Computed values

formula & symmetry & system & method & remark & result & measured \\
\hline
Ba$_{3}$ZrSn$_{2}$O$_{9}$ & P4/mmm & - & MACE-MPA-0 (machine-learned potential) & - & lowest Γ-point phonon frequency excluding acoustic modes (imaginary reported as negative) 69.01 1/cm & - \\
CaMnTe$_{2}$ & C2/m & -2.25% uniaxial strain along [010] & PBE & - & volume per atom 28 Å³/atom & - \\
Co$_{2}$PtNi & Cmmm & - & EAM (force field) & - & volume per atom 12 Å³/atom & - \\
TaW$_{5}$N$_{6}$ & C2/m & - & MACE-MPA-0 (machine-learned potential) & - & formation energy from the elements -0.3 eV per atom & - \\
ScGaAl2O6 & R32 & R32 order with 75% unlike pairs & PBEsol & - & formation energy from the elements -2.9 eV per atom & - \\
AlCl3 & - & 2D sheet, ε_biax = -1% in plane & HSE06@PBE & - & conduction band minimum below the vacuum level 1.7 eV & - \\
WSiC2 & R3m & - & PBE & - & crystal density 8.328 g/cm³; average nearest-neighbour interatomic distance 1.938 Å; cell length a 3.109 Å; c 16.86 Å; mean distance d$_{avg}$ of the 4 nearest atoms from the W site 2.063 Å & - \\
Ca$_{2}$ZrTiO$_{6}$ & Amm2 & - & PBEsol & - & formation energy from the elements -3.2 eV per atom & - \\
ZrSiC$_{2}$ & P3m1 & - & PET-OMAD-S (machine-learned potential) & - & volume per atom 13 Å³/atom & - \\
half-Heusler HfNiSi & - & - & LDA & - & calculated direct band gap 1.074 eV & - \\
AlNbO$_{4}$ & P$\bar{4}$m2 & on the lattice of ScNbO4 & PBE & - & calculated direct band gap 1.861 eV & - \\
Pb2SnTiO6 & P4mm & - & AM05 & doubtful: it includes the strain energy of another functional's geometry & structural energy difference relative to the P21/c form -11.81 meV per atom & - \\
ZrMoCoSi$_{2}$ & I$\bar{4}$m2 & - & MACE-MPA-0 (machine-learned potential) & without LO-TO splitting & highest-frequency Γ mode without LO–TO splitting 474 1/cm & - \\
RuNiAl2 & P4/mmm & -1.6% biaxial strain in the (001) plane & PBE & - & cell length a 2.954 Å; c 5.800 Å; crystal density 7.013 g/cm³; average nearest-neighbour interatomic distance 2.541 Å; shortest center-to-vertex distance in the Al coordination polyhedron 2.539 Å; maximum first-shell bond length around aluminum 2.954 Å & - \\
SnGe & P63mc & at 6 GPa & MS2 & - & enthalpy difference with respect to the Pmma structure -22.89 meV per atom & - \\
YScInN$_{3}$ & Imm2 & +1.8% shear strain between [001] and [100] & PBEsol & - & static dielectric constant κ 53 & - \\
Ti$_{2}$CO$_{2}$ & I$\bar{4}$m2 & +1.2% biaxial strain in the (110) plane & PET-OMat-S+D3(BJ) (machine-learned potential) & - & volume per atom 12 Å³/atom & - \\
Zr$_{2}$GaBiTe$_{2}$ & P$\bar{4}$m2 & - & PBEsol & - & volume per atom 23 Å³/atom & - \\
wurtzite BP & - & - & LDA & - & single-crystal elastic constant C13 30.25 GPa; single-crystal elastic constant C33 481.9 GPa; single-crystal elastic constant C44 137.8 GPa; ν (Hill average) 0.138; empirical Vickers hardness estimate 25.52 GPa; longitudinal acoustic velocity (polycrystalline average) 11.47 km s⁻¹ & BP (F-43m): Poisson's ratio = 0.19, Vickers hardness = 33 GPa (indentation) \\
KNiP3O9 & R3 & -0.75% biaxial strain in the (11-20) plane & CHGNet 0.3.0 (machine-learned potential) & - & strain energy 0.271 meV per atom; average in-plane normal stress (+ tensile, − compressive) -0.406 GPa & - \\
Sb$_{2}$Co$_{2}$Al$_{2}$O$_{9}$ & Pbam & - & PBE+U & - & formation energy from the elements -2.2 eV per atom & - \\
Fe$_{3}$Co$_{2}$ & I4/mmm & +2.25% biaxial strain in the (001) plane, other dimensions held & PBEsol & - & average nearest-neighbour interatomic distance 2.459 Å; shortest center-to-vertex distance in the Co coordination polyhedron 2.459 Å; maximum first-shell bond length around cobalt 2.461 Å & - \\
Zr2TiPdSi4 & Pm & +4.5% uniaxial strain along [001] & PBEsol & - & DOS near E$_{F}$ (about ±0.2 eV) 0.435 states/eV per atom; strain energy 8.279 meV per atom; axial stress under uniaxial loading (tensile positive) 3.599 GPa & - \\
Zn$_{4}$Te$_{2}$SSe & P1 & - & PBE+D4 & doubtful: it includes the strain energy of another functional's geometry & relative energy vs. Amm2 ordering -2.378 meV per atom & - \\